First-principles data

| Compound | Space group | Case | Theory | Remark | Result |
|---|---|---|---|---|---|
| Ni impurity at the hcp Ru (10-13)[1-210] symmetric tilt GB | - | substitutional (Ru replaced), solute loading 4.5 atoms per nm² | DFT (r2SCAN) | - | min. Ni-Ru interatomic distance, d_min 2.47 Å; shortest Ni–Ni interatomic distance 2.70 Å; q_Bader(Ni solute) 0.03 e; change in grain boundary normal expansion with respect to the clean boundary -0.08 Å |
| interstitial N at the (112)[1-10] symmetric tilt grain boundary in θ-CuAl2 | - | 1.21 solute atoms per nm² | r²SCAN + Landauer transport | this method missed its lab check on pure metals' clean boundaries; may include another fault beside the boundary; a lower structure may exist; may not be converged | RA_doped − RA_clean 0.153 fΩ m²; resistance-area product 0.741 fΩ m²; mean electron reflection probability 42.4 %; conductance per area from the Landauer formula 0.5728 ×10¹⁵ S/m² |
| bare RuO2(110) | - | etch step *Ru + *OH + HBr(g) → *Ru-Br + H2O(g) (HBr turning OH into H2O; once the site has reacted with 1 HBr), 1.18 nm² cell | RPBE//r²SCAN+rVV10 | not checked against measurements; its electronic state is in doubt; r2SCAN+rVV10's magnetism here may be an artefact | E_rxn, isolated reactants to isolated products 0.39 eV; ΔE_rxn (separated reactants → separated products, most favourable site found) -0.28 eV; reaction energy to the adsorbed products, referenced to the separated reactants, excluding desorption -0.99 eV |
| gaseous VOF2 | - | name: difluorooxovanadium | G0W0@ωB97X-D3(BJ)//ωB97X-D3(BJ) | not checked against measurements | EB of occupied level 1 (numbered from the HOMO, degenerate levels grouped) 10.9 eV; EB of occupied level 2 (numbered from the HOMO, degenerate levels grouped) 13.5 eV; EB of occupied level 3 (numbered from the HOMO, degenerate levels grouped) 14.1 eV; EB of occupied level 4 (numbered from the HOMO, degenerate levels grouped) 14.2 eV; EB of occupied level 5 (numbered from the HOMO, degenerate levels grouped) 15.4 eV; EB of occupied level 6 (numbered from the HOMO, degenerate levels grouped) 15.8 eV |
| Ge(111) with each top-layer Ge atom bearing one H | - | reaction Ge-H* + ZnEt2 → Ge-ZnEt* + C2H6 (ligand exchange on a hydrogen-ended surface), surface cell area 1.25 nm² | RPBE//r²SCAN+rVV10 | not checked against measurements | ΔE‡ (from the adsorbed state) 1.05 eV; energy of the transition state above the separated reactants 1.39 eV; Eb,rev referenced to the adsorbed products 2.18 eV; overall energy barrier including desorption (largest rise from any state to a later one) 1.39 eV |
| amorphous phase of In-Ga-Zn-O with 3:1:2 cation stoichiometry | - | O atom (neighbours Ga at 1.85 Å (which has 4 O), Zn at 2.00 Å (3 O), In at 2.05 Å (5 O), Zn at 2.42 Å (6 O); 2.78 Å from the defect) at an O vacancy (charge 0; the missing O was bonded to 1 In and 2 Zn; nearest metals Zn at 1.7 Å, Zn at 1.8 Å, In at 1.8 Å, In at 3.2 Å and Ga at 3.5 Å), convolved with a 1 eV broadening function, energies calibrated on the observed peak of ZnO | LAK with a full core hole on r²SCAN geometries | such values missed their lab check; a learned potential made the glass | X-ray absorption peak energy Ep (O K edge, 5th of 5 peaks) 545.1 eV |
| ordered Hf0.5Zr0.5O2 | Pc, no. 7 | F_O–Ta_Hf pair, chemically ordered alloy, most stable configuration at every charge state | DFT (r2SCAN) | the pair may not be bound; the supercell may bias an open shell's anisotropy; not checked against measurements | slope of defect formation energy vs. (001) biaxial tensile strain, charge state +1, Fermi level at VBM 23 meV/%; slope of defect formation energy vs. tensile strain, uniaxial stress along [100], charge +1, Fermi level at the valence band edge -5 meV/% |
| P63mc GaN containing 1.2×10²¹ cm⁻³ of Y_Ga substitutional defects (2.78% of Ga sites) | - | periodic charge-neutral doping, pristine r2SCAN lattice constants, SOC not included | TASK on r²SCAN geometries | not checked against measurements | shift of the valence band maximum on doping, referenced to the host atomic cores -0.045 eV; unfolded spectral weight of the valence band maximum 98 %; proportion of the VBM wavefunction residing on Y 1.1 %; EC(doped) − EC(undoped) with the host cores aligned 0.049 eV; retained spectral weight at the conduction band minimum (CBM) 96 %; Y contribution to the conduction band minimum 0.9 % |
| gaseous SiF3(NHtBu) | - | name: (tert-butylamino)trifluorosilane | G0W0@ωB97X-D3(BJ)//ωB97X-D3(BJ) | - | EB of occupied level 7 (numbered from the HOMO, degenerate levels grouped) 14.4 eV; EB of occupied level 8 (numbered from the HOMO, degenerate levels grouped) 15.1 eV; EB of occupied level 9 (numbered from the HOMO, degenerate levels grouped) 15.3 eV; EB of occupied level 10 (numbered from the HOMO, degenerate levels grouped) 15.6 eV; EB of occupied level 11 (numbered from the HOMO, degenerate levels grouped) 15.6 eV; EB of occupied level 12 (numbered from the HOMO, degenerate levels grouped) 16.2 eV |
| indium zinc oxide (amorphous, 1 In per 2 Zn) | - | In atom (bonded to 5 O; 3.51 Å from the defect) at an O vacancy (charge 0; the missing O was bonded to 1 In and 3 Zn; nearest metals Zn at 1.7 Å, Zn at 1.8 Å, In at 2.2 Å, Zn at 2.7 Å and In at 3.0 Å) | LAK on r²SCAN geometries | such values missed their lab check, which had only other elements; a learned potential made the glass; it may ionize in a larger cell; includes a lasting rearrangement of the glass | quadrupole coupling constant C_Q of ¹¹⁵In -273 MHz |
| rock-salt MgO with 2 Ga for Mg and 2 Li for Mg in 16 formula units | - | lowest arrangement found, stress-free, space group P4/mmm, pseudocubic axes a ≤ b ≤ c | r²SCAN+rVV10 | this method missed its lab check | polar soft-mode frequency ωSM along a 185 1/cm; soft-mode frequency along the b axis 285 1/cm; soft-mode frequency (E ∥ c) 285 1/cm; fractional soft-mode contribution to ε_ion along a 0.24; soft-mode share of the b-axis lattice permittivity 0.15; relative contribution of the soft mode to the lattice dielectric constant along c 0.15 |
| half-monolayer O on W(110), (2×1) structure with O in threefold-coordinated hollow sites | - | recoil ejection of WO from the surface, kick along the outward normal to the group WO as a whole with ligands that it shared with its neighbours, which has 10 W-W and 2 O-W bonds to the surface and whose W lies 1.20 Å below the highest atom, 1.13 nm² cell at 0 K | r²SCAN molecular dynamics | not checked against measurements | estimated outward kinetic energy of the ejected W atom after a recoil of 10.74 eV 0.23 eV; estimated outward kinetic energy of the ejected W atom after a recoil of 11.81 eV 1.12 eV; estimated outward kinetic energy of the ejected W atom after a recoil of 17.12 eV 5.60 eV |